When AlSbO3 (R3m, no. 160) is calculated with r2SCAN+rVV10, the net moment is 0.00 μB per atom.